monoclinic SnGe2Br6 (C2/m) by rVV10 => lowest optical phonon at the zone centre (negative if imaginary) 15.43 cm⁻¹